First-principles data

α-quartz SiO2(0001) with 9.7 geminal silanols per nm², etch step (*O)2SiF(OH) + HCl(g) → (*O)SiClF(OH) + *OH (HCl breaking the Si-O back bond), 1.44 nm² cell by r2SCAN+rVV10 (remark: the saddle covers only part of the step) → zero-point energy correction to the activation barrier, relative to the adsorbed state 0.07 eV, ΔZPE‡ (separated reactants → TS) 0.13 eV
unsupported (110) nanosheet comprising 6 cationic layers of t-Hf0.5Zr0.5O2 (P42/nmc), indexed on a 3.6 × 3.6 × 5.2 Å cell, Hf and Zr in alternate planes, with 1 H2O taken up on each face per 26 Å² cell by r2SCAN+rVV10 (remark: not checked against measurements) → ΔE_bulk of the parent phase relative to the m-phase (P21/c) 94.9 meV per cation
an isolated pair of neutral He and Na atoms, lowest electronic state found, relative to the separate atoms by scalar-relativistic ωB97M-V (remark: not checked against measurements) → interaction energy at a separation of 0.25 Å 360.1 eV, interaction energy at a separation of 0.3 Å 243.2 eV, interaction energy at a separation of 0.35 Å 173.4 eV, interaction energy at a separation of 0.4 Å 129.8 eV, interaction energy at a separation of 0.45 Å 101.6 eV, interaction energy at a separation of 0.5 Å 82.13 eV
zinc-blende ZnSe, germanium substituting for selenium, with the pure elements as reservoirs by r2SCAN with HSE06 band edges (remark: not checked against measurements) → defect formation energy with E_F halfway between the VBM and CBM 3.96 eV, defect charge state q (E_F at midgap) 0.00 e